First-principles data

| crystal | symmetry | functional | result |
|---|---|---|---|
| orthorhombic TaVAl | Imma, #74 | r2SCAN meta-GGA | largest atomic moment 0.60 μB; magnetisation 0.00 T; size of the spin polarisation at Fermi level 0.00 %; lead of parallel spins over the best other order -5 meV per magnetic atom |
| tetragonal MgTi$_2$O$_4$ | P4$_1$2$_1$2, #92 | r2SCAN meta-GGA | largest atomic moment 0.65 μB; magnetisation 0.00 T; lead of parallel spins over the best other order -12 meV per magnetic atom |